| compound | case | method | remark | result |
|---|---|---|---|---|
| NH<sub>2</sub>/NH-terminated β-Si<sub>3</sub>N<sub>4</sub>(0001) (6.0 NH<sub>2</sub> nm⁻², 6.0 NH nm⁻²) | band of the Mo-N stretch of N bonded to Mo and Si (mixed with the Si-N stretch of N bonded to Mo and Si; twist of NH2 bonded to two Si; one mode per cell) at the reacting site before the step N-MoF5* + N2H4 → N-MoF4(NHNH2)* + HF (earlier: MoF6 binds at N-H and loses F as HF; one surface proton had also moved), cell area 1.5 nm² | rev-vdW-DF2 | - | average length of the bonds undergoing the stretching vibration 1.783 Å |
| Ge(110) surface with all other sites capped by H | band of the Ge-H stretch of GeH bonded to three Ge (one mode per cell) beside the reacting site before the step SiH2Cl2(g) → SiHCl2* + H* (at two bonded surface atoms (bare Ge and bare Ge)), cell area 1.4 nm² | r2SCAN+rVV10 | - | average length of the bonds undergoing the stretching vibration 1.550 Å; interatomic force constant along the bond axis, from the Cartesian Hessian 14.3 eV/Å² |
| Si<sub>0.75</sub>Ge<sub>0.25</sub>(001)-2×1 (clean) | band of the symmetric As-H stretch of AsH2 bonded to Si (one mode per cell) at the reacting site after the step AsH3(g) → AsH2* + H* (at the two atoms of one dimer (bare Si and bare Si)), cell area 2.4 nm² | rev-vdW-DF2 | the product may have lower forms | average length of the bonds undergoing the stretching vibration 1.541 Å |
| clean Mo(110) surface | band of the Ti-Cl stretch of Cl bonded to Mo and Ti (one mode per cell) at the reacting site before the step TiCl2* → TiCl* + Cl* (earlier: TiCl4 dissociates at its bond to Cl, then the fragment gives Cl to the face), cell area 1.1 nm² | rev-vdW-DF2 | - | average length of the bonds undergoing the stretching vibration 2.325 Å |